LDA run on Ag2PtF6 [R-3, rhombohedral] (remark: doubtful: it relaxed to a cell whose proportions differ from the given one's by over 8%) finished: E_f = -1.39 eV atom⁻¹
r2SCAN run on Lu2Hf2O7 pyrochlore finished: atomic volume = 12.6 Å³/atom
SG4 run on ordered Zr0.5Ti0.5C [Pmmn, orthorhombic] finished: electronic density of states near the Fermi level (within about 0.2 eV) = 0.152 states/eV per atom
LDA run on BaO [P63/mmc], started as wurtzite finished: atomic volume = 23.6 Å³/atom
LDA run on RbAgO2 [Pmmm, orthorhombic] finished: atomic volume = 16.0 Å³/atom
r2SCAN run on ordered Ta0.5Nb0.5Ni3 [Cmmm, orthorhombic] finished: E_f = -0.31 eV atom⁻¹
r2SCAN+D3(BJ)-ATM run on SrMgPtGe2 [I-4m2, tetragonal], biaxially strained by +2.25% in the (001) plane finished: electronic density of states near the Fermi level (within about 0.2 eV) = 0.337 states/eV per atom, ΔE vs. the undeformed cell = 8.282 meV atom⁻¹, direction-averaged in-plane stress σ_ip (positive for tension) = 2.720 GPa
r2SCAN run on MoRhPt2Al4 [P4mm, tetragonal] finished: atomic volume = 14.2 Å³/atom